Simulation summary

Zn4SSe2Te (P-4m2)
functional: r2SCAN meta-GGA
density: 5.166 g/cm³
mean distance to the nearest neighbour: 2.448 Å
lattice constant a: 4.052 Å
lattice constant c: 11.34 Å
mean distance from the Zn site to its 4 nearest neighbours: 2.475 Å

Sc4AsP2Te (Cmmm)
functional: HSE06 hybrid DFT
energy of formation: -1.57 eV/atom

TlPbKBr6 (P312, #149)
functional: DFT (PBEsol)
elastic constant C33: 10.54 GPa
elastic constant C44: 4.37 GPa
Poisson's ratio (Hill average): 0.356
longitudinal speed of sound in a polycrystal: 1.886 km/s
transverse speed of sound in a polycrystal: 0.892 km/s
elastic Debye temperature: 89.38 K

B2 HfCo (Pm-3m, #221)
functional: MACE-MPA-0 (machine-learned potential)
remark: not the ground state; without LO-TO splitting
top optical phonon: 132 cm-1